Simulation summary

Task: estimate the MACE-MPA-0 (machine-learned potential) result for SiHfCN [P4/mmm].
Answer: lowest optical phonon at the zone centre (negative if imaginary) -378.9 cm⁻¹

Task: estimate the DFT (PBE) result for MgFeO2 [R-3m].
Answer: density of states within about 0.2 eV of the Fermi level 0.435 states/eV per atom, mean Fermi velocity 1.944 10⁵ m/s, spin polarisation near the Fermi level -100 % and largest spin moment on one atom 3.500 μB

Task: estimate the DFT (PBEsol) result for CoNiAu2Sn4 [P2/m] (+3% biaxial strain in the (100) plane, other dimensions held).
Answer: density of states within about 0.2 eV of the Fermi level 0.532 states/eV per atom, energy relative to the unstrained cell 24.45 meV/atom and mean in-plane stress, positive in tension 6.474 GPa

Task: estimate the MACE-MPA-0 (machine-learned potential) result for WCo3PtNi3 [P-4m2].
Answer: formation energy -0.1 eV/atom

Task: estimate the PBE+D3(BJ) result for AlBAsSb [R3m].
Answer: electron effective mass 0.32 m_e

Task: estimate the r2SCAN+rVV10 result for WMo3Te8 [Pm] (+2% uniaxial strain along [010], other dimensions held).
Answer: density of states within about 0.4 eV of the Fermi level 0.303 states/eV per atom

Q: What does DFT-LDA give for ReMoO6 [P4mm] (cell parameters taken from WMoO6)?
A: The density of states within about 0.2 eV of the Fermi level is 0.196 states/eV per atom.

Q: What does vdW-DF-C09 give for MnB2VO6 [R-3] (+2.25% shear strain between [11-20] and [1-100])?
A: The calculated band gap is 0.0 eV.

Q: What does EAM (force field) give for Co3Cu3Al2 [Fmmm] (remark: without LO-TO splitting)?
A: The highest zone-center phonon is 325 cm-1.

Q: What does DFT (PBEsol) give for Pb2SnTiO6 [Fm-3m]?
A: The elastic constant C44 is 28.61 GPa.

Task: estimate the PBE+D4 result for 4H-carbon.
Answer: calculated smallest direct gap 5.418 eV
Experiment gives C (diamond, Fd-3m) a smallest direct gap of 7.02 eV (single crystal, 295 K, type IIb, optical).

Task: estimate the DFT-LDA result for ordered Si0.5Ge0.25Sn0.25 [P-4m2] (remark: without LO-TO splitting).
Answer: highest zone-center phonon 379 cm-1

Task: estimate the SCAN result for an isolated sheet of ordered In0.5Ga0.5Te.
Answer: calculated band gap 1.5 eV

Q: What does PET-MAD-S 1.6 (machine-learned potential) give for TaBiI [P3m1] (remark: doubtful: it includes the strain energy of another functional's geometry)?
A: The formation energy is 0.1 eV/atom.

Task: estimate the DFT (PBEsol) result for Cd3S3O10 [P2_1].
Answer: calculated smallest direct gap 3.500 eV

Q: What does DFT-LDA give for GeSc2Se2Te2 [I-4m2] (ε_biax = -0.8% in the (001) plane)?
A: The energy relative to the unstrained cell is 1.770 meV/atom and the mean in-plane stress, positive in tension is -1.443 GPa.

Q: What does CHGNet 0.3.0 (machine-learned potential) give for an isolated sheet of ZrS2 (zirconium disulphide) (cell parameters taken from SnS2) (remark: without LO-TO splitting)?
A: The highest zone-center phonon is 301 cm-1.

Task: estimate the r2SCAN meta-GGA result for Zr2Si3C5 [R3m].
Answer: electron effective mass 0.52 m_e

Task: estimate the CHGNet 0.3.0 (machine-learned potential) result for B4 zinc monoxide (+1.2% uniaxial deformation along [0001]).
Answer: lowest optical phonon at the zone centre (negative if imaginary) 86.65 cm⁻¹

Task: estimate the DFT (PBEsol) result for Mg2ZrSnO6 [I4/m] (remark: doubtful).
Answer: hole mass (harmonic mean over directions) 1.299 m_e

Task: estimate the r2SCAN meta-GGA result for an isolated sheet of WS2 (tungsten(IV) sulfide) (uniaxial strain of +1% parallel to the shortest primitive vector).
Answer: mean distance to the nearest neighbour 2.406 Å, height between the outermost atoms 3.110 Å, shortest distance from W to its first shell of neighbours 2.406 Å, longest distance from W to its first shell of neighbours 2.415 Å and transverse strain in the plane -0.234 %

Q: What does DFT-LDA give for BiVTe4 [P-6m2]?
A: The density of states within about 0.2 eV of the Fermi level is 0.630 states/eV per atom, the spin polarisation near the Fermi level is -25.73 % and the largest spin moment on one atom is 0.913 μB.

Q: What does HSE06+D3(BJ) give for CdHgSeTe [R3m]?
A: The calculated smallest direct gap is 0.287 eV.

Task: estimate the DFT (PBEsol) result for MgInAlO4 [R3m] (+1.6% biaxial strain parallel to (0001), zero out-of-plane strain).
Answer: energy relative to the unstrained cell 6.326 meV/atom and mean in-plane stress, positive in tension 5.745 GPa